formula & system & functional & remark & adiabatic electron affinity [eV] \\
\hline
gaseous CH & name: methylidyne & r²SCAN-D4//ωB97X-D3(BJ) & this method's mean absolute error is over its lab check's limit & 1.53 \\
gaseous LiF & name: lithium fluoride & r²SCAN-D4//ωB97X-D3(BJ) & this method's mean absolute error is over its lab check's limit & 0.40 \\